Crystal	System	Method	Remark	Reactant adsorption energy (negative if bound) [eV]	Energy of the separated products relative to the separated reactants [eV]	Reaction energy ΔE at the best site sampled, with reactants and products at infinite separation [eV]	ΔE (separated reactants → adsorbed products, before desorption) [eV]	Gaseous product desorption energy [eV]
hydroxylated monoclinic ZrO2(001), with 7.5 bridging OH per nm²	reaction O-TiCl3* + H2O → O-TiCl2(OH)* + HCl (co-reactant's ligand exchange; following O-H* + TiCl4 → O-TiCl3* + HCl; the grafted Ti is bonded to two O and one OH of the surface), 1.07 nm² cell	HSE06-D3(BJ)//r²SCAN+rVV10	not checked against measurements	-1.21	0.47	0.02	-0.19	0.66